DFT results

We ran GGA-PBEsol on CrB-type CaSi and found that its mean density of states in a window of roughly ±0.2 eV centred on E_F is 0.466 states/eV per atom and its mean Fermi velocity ⟨v_F⟩ is 3.745 10⁵ m/s.
When Cs2TeSeO8 in I-4m2 is calculated with GGA-PBEsol, the volume per atom is 20.8 Å³ per atom.
We ran GGA-PBEsol on a Sn atom occupying a Sb lattice site (Sn_Sb) (site 2 of 2) in a sheet of BiSb₃O₄Br₄ (1 in 6) and found that its total spin magnetic moment of the cell is 1 Bohr magnetons and its largest local spin magnetic moment μ_spin is 0.154 Bohr magnetons.
We ran GGA-PBEsol on LuGaO₃ in No. 161 and found that its static dielectric constant is 15.4.